Simulation summary

| Crystal | Case | Functional | Remark | Fragment magnetic moment from atomic-sphere integration, t = 8.13 fs [Bohr magnetons] | Fragment magnetic moment from atomic-sphere integration, t = 16.71 fs [Bohr magnetons] | Fragment magnetic moment from atomic-sphere integration, t = 24.19 fs [Bohr magnetons] | Fragment magnetic moment from atomic-sphere integration, t = 33.19 fs [Bohr magnetons] | Fragment magnetic moment from atomic-sphere integration, t = 43.69 fs [Bohr magnetons] | Fragment magnetic moment from atomic-sphere integration, t = 55.69 fs [Bohr magnetons] |
|---|---|---|---|---|---|---|---|---|---|
| reconstructed variant of OH-bearing amorphous InGaZnO₄ | recoil ejection of Zn from the surface, kick along the outward normal to the Zn atom, which has 4 Zn-O bonds to the surface and lies 1.66 Å below the highest atom, 1.16 nm² cell at 0 K, one trajectory after a recoil of 14.99 eV, the departing fragment being the kicked atoms with any ligands that hung on them, less any that have broken away | r²SCAN molecular dynamics | a learned potential made the glass | 0.00 | 0.00 | 0.00 | 0.00 | 0.00 | 0.16 |